Formula & Case & Functional & Remark & In 3d BE shift vs. mean In BE of the defect-free film [eV] \\
\hline
amorphous InGaZnO4 of low density (5.53 g/cm³) & In atom (neighbours O at 2.06, 2.09, 2.28, 2.37 and 2.39 Å; H at 1.91 Å; nearest metal Zn at 3.15 Å; 1.91 Å from the defect) at an O vacancy holding one H (charge +1; as H on metal; the missing O was bonded to 2 In and 1 Zn; nearest metals In at 2.1 Å, In at 2.1 Å, Zn at 2.7 Å, Zn at 3.6 Å and Zn at 3.6 Å) & LAK ΔSCF on r²SCAN geometries & not checked against measurements; a learned potential made the glass; without the cell's charged background, about 0.2 eV higher per unit of positive charge & 0.20 \\